{"compound": "W2Mn2Fe2GaAl", "space_group": "P-4m2", "method": "DFT-r2SCAN", "reflectance (450 nm) [%]": 50, "reflectance (550 nm) [%]": 53, "reflectance (633 nm) [%]": 56, "reflectance (650 nm) [%]": 56}
{"compound": "L12 CrPd3", "space_group": "No. 221", "method": "DFT-r2SCAN", "reflectance (450 nm) [%]": 58, "reflectance (550 nm) [%]": 55, "reflectance (633 nm) [%]": 67, "reflectance (650 nm) [%]": 70}